Computed values

When Mo<sub>3</sub>S<sub>2</sub>Se<sub>3</sub>Te (Cm) is calculated with HISS, the calculated smallest direct gap is 1.895 eV and the harmonic mean of the directional hole effective masses is 0.808 m_e.
When Cd<sub>2</sub>Hg<sub>2</sub>ZnSe<sub>5</sub>(100) (I-4m2) (thickness t = 8.5 Å) is calculated with HSE06, the calculated smallest direct gap is 1.637 eV.